First-principles data

Task: estimate the r²SCAN result for Sr₂Sn in Pnma, no. 62 (remark: another defect is cheaper).
Answer: E_form of the lowest-energy stoichiometric antisite pair 4.18 eV